Simulation summary

According to r²SCAN, a near-interface Si dangling bond backed by three Si, HfSiO4 on Si(001) (0.6 Å into the Si from interface 1, the upper (001) face of Si against HfSiO4, total charge 0, reaction: Si• + H2 → Si-H + H) (remark: one path at one site in one model; the released atom ends up bonded, not free; the products have a lower arrangement; the same calculation in HSE06 missed its lab check) has a relative energy of the final state (zero: separated neutral dangling bond and H2 gas molecule) of 1.06 eV. According to LC-ωPBE, a Si dangling bond (backed by three O) near the interface of SiO2 on Si(001) (3.1 Å into the amorphous SiO2 from interface 1, total charge 0, reaction: Si• + H2 → Si-H + H) (remark: one path at one site in one model; the products have a lower arrangement; the same calculation in HSE06 missed its lab check) has a relative energy of the final state (zero: separated neutral dangling bond and H2 gas molecule) of 0.23 eV.